Calculated properties

crystal & symmetry & system & functional & total (electronic + ionic) dielectric constant passed to AMSET & effective polar phonon energy [meV] \\
\hline
GaInTe5 & I-4, #82 & temperature: 600, bands: hse06, carriers: electrons, doping: 19 & phonons at Γ and the response to a field (r²SCAN) & 21.7 & 17 \\